1. monoclinic Ag2CsKS4Zr (P2, no. 3), (010)-plane biaxial strain: -1.2%: DFT-HSE06 calculated band gap 2.95 eV
2. rhombohedral NSTa (R-3m, no. 166): r2SCAN+D3(BJ) calculated band gap 1.05 eV
3. rhombohedral AlAsTeZn (R3m, no. 160): LC-ωPBE calculated band gap 6.45 eV
4. monoclinic Cu3O2Tl (P2, no. 3), at 20 GPa: WC calculated band gap 0.00 eV
5. cubic F6HgRb2 (Fm-3m, no. 225): DFT-HSE06 (remark: doubtful: a missing or small moment may come from starting with too little spin, or none) calculated band gap 0.00 eV
6. Mg3Ca (Fm-3m), on the lattice of Mg3La: HISS calculated band gap 0.00 eV
7. monoclinic ordered Mg0.25Hg0.5Zn0.25Te0.75S0.25 (Cm, no. 8): DD-r2SCANH calculated band gap 1.31 eV
8. tetragonal Ca2FInO3 (P4/nmm, no. 129): r2SCAN+rVV10 calculated band gap 2.70 eV
9. rhombohedral Sb3Se2 (R-3m, no. 166), using the Sb3Te2 cell parameters: DFT-HSE06 calculated band gap 0.00 eV
10. Zn2HgSTe2 (Imm2): revTPSS calculated band gap 0.38 eV
11. L12 Rh3Ta (Pm-3m, no. 221), -1.2% [110] uniaxial strain: DFT-HSE06 calculated band gap 0.00 eV
12. orthorhombic BaC4Mg (Cmmm, no. 65), using the CaMgC4 cell parameters: DFT-HSE06 calculated band gap 1.52 eV